Calculations on the (11-20) surface plane of gamma-molybdenum monocarbide (P-6m2, #187) (10.1 Å thick) with DFT (r2SCAN) (remark: doubtful: it includes the strain energy of another functional's geometry) yield a specific surface energy of 3.56 J/m².